Computed values

Within GGA-PBEsol, V,N-codoped polar orthorhombic Hf0.5Zr0.5O2 (Pca2₁) with V on 12.5% of cation sites and N on 6.25% of anion sites (stress-free, one quasi-random Hf14Zr14V4O60N4 cell, uniform polarization reversal through the tetragonal structure) (remark: not checked against measurements; the tetragonal structure is distorted) is found to have a transition-state energy for polarization switching, relative to the initial polar state of 65.7 meV per formula unit, a reaction energy of polarization switching, E_final − E_initial, without dopant rearrangement of 30.5 meV per formula unit and a switched charge density along c divided by two (Ps) of 38.6 μC cm⁻².
the reaction Sc(C2H4)Cp2* → ScCp2* + C2H4* on Al/Sc-terminated Al3Sc(111) was studied in r2SCAN+rVV10//rev-vdW-DF2 (remark: the same calculation in rev-vdW-DF2 missed its lab check; an earlier saddle may be higher; no saddle was found on the path), where its maximum energy along the proposed reaction path, relative to the adsorbed reactant equals 0.16 eV.
Within ωB97M-V//ωB97X-D3(BJ), gaseous Mo(NtBu)2 (name: bis(tert-butylimido)molybdenum) (remark: the singlet is spin-contaminated, so the true gap may differ much; a ground state's spin is unsure) is found to have a ΔE_elec(singlet − triplet) of 0.03 eV.
Si on Ga's site in α-Ga2O3 (space group R-3c) was studied in HSE06 + a hydrogenic model with r2SCAN's band mass (remark: the host's gap may be too narrow; this method missed its lab check), where its charge-state transition level (+/0) referenced to the VBM equals 4.62 eV and its charge-state transition level (+/0) under the CBM equals 0.02 eV. In the lab, Ga2O3 (β, C2/m) shows a defect level below the conduction band of 28.5 meV, or 0.0285 eV (single crystal, for Si, donor, Si concentration 1.43e17 cm-3, temperature-dependent Hall effect).
Within PBE0-D3(BJ)//ωB97X-D3(BJ), the reaction MoCl2Br(g) + e⁻ → MoCl2⁺(g) + Br(g) + 2e⁻ (remark: not checked against measurements) is found to have a thermodynamic threshold (T = 0 K) of 11.99 eV.
Within r²SCAN, an In atom (bonded to 5 O; 3.68 Å from the defect) at interstitial H (charge +1; as a hydroxyl; nearest metals In at 2.5 Å, In at 2.6 Å, In at 2.7 Å, In at 2.8 Å and In at 3.0 Å) in a-In2O3 (remark: such values missed their lab check, which had only other elements; a learned potential made the glass) is found to have a ¹¹⁵In NQCC (C_Q) of 166 MHz and a quadrupole asymmetry parameter η of 0.63.
A vacancy of C in C (space group Fd-3m) (in its lowest form at each charge) was studied in HSE, where its min eig(Pij), elastic dipole tensor, q = +1, EF − E_VBM = 0 (positive for expansion) equals -1.1 eV, its second-largest principal value of the elastic dipole tensor Pij at q = +1 with the Fermi level at the valence band edge (positive sign for expansion) equals -0.7 eV and its maximum eigenvalue of the elastic dipole tensor Pij for q = +1 and EF = E_VBM (positive = expansive) equals 7.5 eV.
An O atom (bonded to 2 In and 1 Ga; to 2 In and 2 Ga without the defect; 3.42 Å from the defect) at an O vacancy (charge +2; the missing O was bonded to 1 In and 2 Ga; nearest metals In at 1.9 Å, Ga at 2.0 Å, Ga at 2.1 Å, In at 3.3 Å and In at 3.4 Å) in amorphous In-Ga oxide (In:Ga = 1:2) was studied in r²SCAN (remark: not checked against measurements; a learned potential made the glass; includes a lasting rearrangement of the glass; without the cell's charged background, about 0.2 eV higher per unit of positive charge; with the core hole its sign may differ), where its initial-state O 1s core-level binding energy shift relative to the O average in the defect-free film equals -0.18 eV and its initial-state O 1s core-level binding energy shift relative to the same atom in the defect-free structure equals -0.31 eV.